Hf-site In near the a-HfO2/a-In2O3 interface (0.4 Å into the amorphous HfO2 from interface 1, at a site bonded to 6 O) was studied in HSE06 (remark: one site in one model; a metastable level; not converged with the cell's size; this method missed its lab check; includes rebonding), where its vertical level above valence band of amorphous In2O3 (charge 0 to -1) equals 2.80 eV, its relaxation energy after the vertical transition (charge 0 to -1) equals 1.63 eV, its vertical level above valence band of amorphous In2O3 (charge -1 to 0) equals 0.07 eV, its relaxation energy after the vertical transition (charge -1 to 0) equals 1.10 eV and its mass-weighted displacement ΔQ between the charge states (0/-1) equals 9.4 amu^½ Å.